Calculated properties

When interstitial B in wurtzite CdS (space group P63mc) is calculated with HSE06, the shortest B–S bond length, q = +3 is 1.83 angstrom, the shortest B–S bond length, q = +1 is 1.66 angstrom and the shortest B–S bond length, q = 0 is 1.72 angstrom.

When B replacing Mo (B_Mo) in 2H-MoS2 (space group P6_3/mmc, no. 194) is calculated with HSE06, the shortest B–S bond length, q = 0 is 1.90 angstrom, the distance of the B atom from the lattice site, charge 0 is 0.90 angstrom, the shortest B–S bond length, q = -1 is 1.89 angstrom, the distance of the B atom from the lattice site, charge -1 is 0.89 angstrom, the shortest B–S bond length, q = -2 is 1.89 angstrom and the distance of the B atom from the lattice site, charge -2 is 0.84 angstrom.